Calculated properties

## tetragonal Ni$_{2}$FeAl [I4/mmm, #139]
DFT-r2SCAN results
unscreened Drude ħω_p: 6.46 eV
minimum principal-axis bare plasma energy ħω_p,min: 6.38 eV
energy of the lowest-lying plasmon: 16.91 eV
absorptance averaged over the solar spectrum in the opaque limit: 38 %
visible light transmittance of a 10 nm film: 21 %
bandwidth of hyperbolic dispersion: 0.00 eV

## orthorhombic DyGa [Cmcm, #63]
DFT-r2SCAN results
unscreened Drude ħω_p: 3.20 eV
minimum principal-axis bare plasma energy ħω_p,min: 2.59 eV
energy of the lowest-lying plasmon: 13.63 eV
absorptance averaged over the solar spectrum in the opaque limit: 51 %
visible light transmittance of a 10 nm film: 34 %
bandwidth of hyperbolic dispersion: 0.00 eV

## Cu2NbGe [P4/mmm]
DFT-r2SCAN results
unscreened Drude ħω_p: 4.45 eV
minimum principal-axis bare plasma energy ħω_p,min: 3.60 eV
energy of the lowest-lying plasmon: 16.90 eV
absorptance averaged over the solar spectrum in the opaque limit: 50 %
visible light transmittance of a 10 nm film: 26 %
bandwidth of hyperbolic dispersion: 0.00 eV

## tetragonal IrPdZnGa [P4mm, #99]
DFT-r2SCAN results
unscreened Drude ħω_p: 5.64 eV
minimum principal-axis bare plasma energy ħω_p,min: 4.93 eV
energy of the lowest-lying plasmon: 19.16 eV
localized surface plasmon resonance quality factor −ε$_{1}$/ε$_{2}$ at 633 nm: 0.21
absorptance averaged over the solar spectrum in the opaque limit: 44 %
visible light transmittance of a 10 nm film: 33 %

## orthorhombic BaLaAg$_{4}$ [Pmmm, #47]
DFT-r2SCAN results
unscreened Drude ħω_p: 4.03 eV
minimum principal-axis bare plasma energy ħω_p,min: 3.34 eV
energy of the lowest-lying plasmon: 8.80 eV
localized surface plasmon resonance quality factor −ε$_{1}$/ε$_{2}$ at 633 nm: 0.71
absorptance averaged over the solar spectrum in the opaque limit: 38 %
visible light transmittance of a 10 nm film: 43 %

## orthorhombic Y$_{6}$GaAl$_{2}$ [Immm, #71]
DFT-r2SCAN results
unscreened Drude ħω_p: 1.21 eV
minimum principal-axis bare plasma energy ħω_p,min: 1.13 eV
energy of the lowest-lying plasmon: 12.71 eV
localized surface plasmon resonance quality factor −ε$_{1}$/ε$_{2}$ at 633 nm: 0.17
absorptance averaged over the solar spectrum in the opaque limit: 44 %
visible light transmittance of a 10 nm film: 30 %

## Hf3AuN [Cmcm, no. 63]
DFT-r2SCAN results
unscreened Drude ħω_p: 3.50 eV
minimum principal-axis bare plasma energy ħω_p,min: 2.79 eV
energy of the lowest-lying plasmon: 15.71 eV
absorptance averaged over the solar spectrum in the opaque limit: 48 %
visible light transmittance of a 10 nm film: 24 %
bandwidth of hyperbolic dispersion: 0.00 eV

## tetragonal Nb$_{2}$Pt$_{9}$Zn [P4/mmm, #123]
DFT-r2SCAN results
unscreened Drude ħω_p: 2.18 eV
absorptance averaged over the solar spectrum in the opaque limit: 39 %
visible light transmittance of a 10 nm film: 10 %
bandwidth of hyperbolic dispersion: 0.00 eV
average interband contribution to Im(ε) in the 800–2500 nm range: 39